DFT-r2SCAN predicts that AmOF (R-3m, #166) has a m_h* (ab plane) of 9.1 mₑ.
DFT-r2SCAN gives WHoB4 (Pbam, #55) a hole effective mass along the c axis of 0.15 mₑ, an effective mass of holes in the a direction of 0.87 mₑ and a hole effective mass along [010] of 2.3 mₑ.
r²SCAN+rVV10 predicts that Cu3KCs2P2 (R-3m, #166) has a m_h* (ab plane) of 1.6 mₑ and a hole effective mass along the c axis of 1.2 mₑ.
r²SCAN+rVV10 gives TlFrTe2 (I4/mcm, #140) a m_h* (ab plane) of 0.89 mₑ and a hole effective mass along the c axis of 0.88 mₑ.
r²SCAN+U gives Mn3O2F4 (C2, #5) a m*_h (11° off [10−1]) of 0.83 mₑ, a hole effective mass along [010] of 3.1 mₑ and a m_h* (23° from a*) of 11 mₑ.
DFT-r2SCAN predicts that Cu2AgNaCl4 (I-42m, #121) has a m_h* (ab plane) of 2.5 mₑ and a hole effective mass along the c axis of 6.6 mₑ.
r²SCAN+U+rVV10 gives Mo3SeBr7 (P3m1, #156) a m_h* (ab plane) of 5.1 mₑ and a hole effective mass along the c axis of 6.4 mₑ.
DFT-r2SCAN predicts that CdCu2SiS4 (Pmn2_1, #31) has an effective mass of holes in the a direction of 0.59 mₑ, a hole effective mass along the c axis of 2.0 mₑ and a hole effective mass along [010] of 2.7 mₑ.